When BaSrBe4N4 (P4/m) is calculated with r2SCAN, the density is 4.12 g/cm³, the energy above the convex hull of competing phases is 28 meV atom⁻¹ and the cohesive energy E_c is 4.98 eV/atom.

When In4SiS4 (Cc) is calculated with r²SCAN+rVV10, the density is 4.48 g/cm³, the energy above the convex hull of competing phases is 92 meV atom⁻¹ and the cohesive energy E_c is 3.61 eV/atom.

When Mo2Tc3Ag3Zn4 (P4/mmm) is calculated with r2SCAN, the density is 9.78 g/cm³, the cohesive energy E_c is 3.63 eV/atom and the DOS at E_F is 0.543 per eV per atom.

When Rh2BiAs (Pmn21) is calculated with PBEsol, the density is 11.54 g/cm³ and the DOS at E_F is 0.44 per eV per atom.

We ran BEEF-vdW on Ba2SnP2F2 (P-4m2) and found that its density is 4.72 g/cm³.

We ran r2SCAN on YZn4Al4P8 (P3m1) and found that its density is 3.47 g/cm³, its energy above the convex hull of competing phases is 28 meV atom⁻¹, its cohesive energy E_c is 3.69 eV/atom and its DOS at E_F is 0.14 per eV per atom.

We ran rev-vdW-DF2 on InGe2Cl6F (P-6m2) and found that its density is 3.08 g/cm³ and its energy above the convex hull of competing phases is 128 meV atom⁻¹.

When CdNiO3 (R-3) is calculated with PBE, the density is 6.44 g/cm³, the energy above the convex hull of competing phases is 48 meV atom⁻¹ and the cohesive energy E_c is 3.78 eV/atom.

When Na2PbSnO3 (R3) is calculated with r2SCAN, the density is 5.45 g/cm³ and the energy above the convex hull of competing phases is 227 meV atom⁻¹.

When Bi2Cd2S3I4 (P-3m1) is calculated with r²SCAN+D4, the density is 5.96 g/cm³ and the energy above the convex hull of competing phases is 50 meV atom⁻¹.

When Hf(CN2)2 (P2/c) is calculated with r²SCAN+rVV10, the density is 4.67 g/cm³ and the cohesive energy E_c is 6.48 eV/atom.

We ran r²SCAN+rVV10 on MgAl2GeSb4 (I-4) and found that its density is 4.40 g/cm³, its energy above the convex hull of competing phases is 71 meV atom⁻¹ and its cohesive energy E_c is 3.22 eV/atom.